DFT results

Task: estimate the r2SCAN+rVV10 result for HgZnBe2Se4 [I-42m].
Answer: max. principal κL (300 K, BTE, r2SCAN) 5.51 W/(m·K) and fraction of lattice thermal conductivity κL retained in 50 nm grains at 300 K in r2SCAN with van der Waals interactions 49.8 %

Q: What does r2SCAN+rVV10 give for Zr4Pt2N [Fd-3m]?
A: The elastic shear modulus is 79 GPa and the elastic modulus is 209 GPa.

Task: estimate the r2SCAN+U result for Y2VO4(AsO4) [I-4m2].
Answer: computed band gap 3.9 eV

Q: What does HSE06+D3 give for Ga2ZrF6 [P-3m1]?
A: The computed band gap is 2.9 eV.